## ThNCl in P4/nmm
rev-vdW-DF2 results
formation energy: -2.3 eV/atom

## Al3CoTi2 in P4/mmm
r²SCAN results
density: 4.50 g/cm³
energy above competing phases: 39 meV/atom
cohesive energy: 4.62 eV/atom
states at Fermi level: 0.52 per eV per atom

## RhMoB in Pnma
r²SCAN results
density: 9.99 g/cm³
energy above competing phases: 89 meV/atom
cohesive energy: 6.09 eV/atom
states at Fermi level: 0.41 per eV per atom

## Rb2TlBiO3 in R3m
HSE results
calculated least direct gap: 2.38 eV